According to GGA-PBEsol, Sr2AgGa (Fm-3m) has a bulk resistivity at room temperature of 36.0 μΩ·cm.
According to GGA-PBEsol, Y$_3$HfAl$_8$ (P3m1) (with the lattice vectors of Sc$_3$HfAl$_8$) has a bulk resistivity at room temperature of 31.3 μΩ·cm.
At the r²SCAN level, Ti$_2$O (Cmcm) shows a bulk resistivity at room temperature of 30.3 μΩ·cm.
According to r²SCAN, ordered Hf$_{0.75}$Ti$_{0.25}$C (P4/mmm) has a bulk resistivity at room temperature of 19.2 μΩ·cm.
According to GGA-PBEsol, IrPd$_2$Zn (I4/mmm) has a bulk resistivity at room temperature of 37.6 μΩ·cm.
According to r²SCAN, PtPd2Au (P4/mmm) (on the lattice of PtPd2Cu) has a bulk resistivity at room temperature of 4.7 μΩ·cm.
According to GGA-PBEsol, SbGeSi$_6$ (R3) has a bulk resistivity at room temperature of 73.2 μΩ·cm.
At the GGA-PBEsol level, BaPtGaSn$_2$ (I4mm) shows a bulk resistivity at room temperature of 23.6 μΩ·cm.
At the r²SCAN level, V$_3$SnC$_2$ (P6$_3$/mmc) (with the lattice vectors of V$_3$AlC$_2$) shows a bulk resistivity at room temperature of 34.1 μΩ·cm.
According to r²SCAN, Ti$_3$CuAl$_2$ (Pm) has a bulk resistivity at room temperature of 76.1 μΩ·cm.
According to GGA-PBEsol, rock-salt TiN (Fm-3m) (+1.5% biaxial strain in the (001) plane, other dimensions held) has a bulk resistivity at room temperature of 16.7 μΩ·cm. Experiment gives unstrained TiN (Fm-3m) a resistivity of 21.7 μΩ cm (bulk).
According to GGA-PBEsol, BaRhAl2 (R-3m) has a bulk resistivity at room temperature of 32.2 μΩ·cm.
According to r²SCAN, Ta$_2$HfAsP$_2$ (Amm2) (with the lattice vectors of Ta$_2$NbAsP$_2$) has a bulk resistivity at room temperature of 50.4 μΩ·cm.
According to r²SCAN, Ca$_2$GeAl (Cmcm) has a bulk resistivity at room temperature of 37.9 μΩ·cm.
According to r²SCAN, LaNiSn2Ge (I4mm) has a bulk resistivity at room temperature of 20.3 μΩ·cm.
According to r²SCAN, Zr$_2$Al (I4/mcm) has a bulk resistivity at room temperature of 43.2 μΩ·cm. Measurements on Zr2Al (phase not stated) find a resistivity of 80 μΩ cm (293 K).
At the GGA-PBEsol level, TiWAl (Fmm2) shows a bulk resistivity at room temperature of 55.9 μΩ·cm.
At the GGA-PBEsol level, VNbCN (R$\bar{3}$m) shows a bulk resistivity at room temperature of 45.4 μΩ·cm.
According to r²SCAN, CaRhGa$_3$ (I4mm) has a bulk resistivity at room temperature of 28.7 μΩ·cm.
At the r²SCAN level, BaMg$_2$AuZn (I4mm) shows a bulk resistivity at room temperature of 25.0 μΩ·cm.
According to GGA-PBEsol, ZrIr$_2$Li (P4/mmm) (with the lattice vectors of ZrIr$_2$Zn) has a bulk resistivity at room temperature of 20.7 μΩ·cm.
At the r²SCAN level, Hf2PdCu3 (P4mm) shows a bulk resistivity at room temperature of 29.3 μΩ·cm.
At the GGA-PBEsol level, BaSr (P-3m1) (remark: doubtful) shows a bulk resistivity at room temperature of 112.1 μΩ·cm.
According to GGA-PBEsol, Ti$_2$N (Cmcm) has a bulk resistivity at room temperature of 17.0 μΩ·cm.